Simulation summary

Q: What does HSE give for a Ge-for-Zr substitution adjacent to a Si-for-Zr substitution in monoclinic ZrO2 (charge +1, spin 1/2, about C1 symmetry, nucleus: Zr with 7 O at 2.04 to 2.29 Å, 2.19 Å from the atom with the most spin)?
A: The ⁹¹Zr quadrupole coupling constant C_Q is -30.0 MHz, the η_EFG is 0.26, the spin-up minus spin-down electron count in the atom's Voronoi cell is -0.003 electrons, the s contribution to the site's PAW-sphere spin magnetisation is -0.001 electrons and the d-orbital spin population in the atom's PAW sphere is -0.004 electrons.

Q: What does HSE give for an Al-for-Zr substitution adjacent to a Ga-for-Hf substitution in ordered Hf0.5Zr0.5O2 in Pc (polar orthorhombic phase, Hf and Zr in alternate (001) planes, charge -1, spin 1/2, about C1 symmetry, nucleus: Zr with 7 O at 2.01 to 2.42 Å, 2.42 Å from the atom with the most spin) (remark: this charge is never the stable one)?
A: The ⁹¹Zr quadrupole coupling constant C_Q is -37.3 MHz, the η_EFG is 0.65, the spin-up minus spin-down electron count in the atom's Voronoi cell is -0.009 electrons, the s contribution to the site's PAW-sphere spin magnetisation is -0.002 electrons and the d-orbital spin population in the atom's PAW sphere is -0.006 electrons.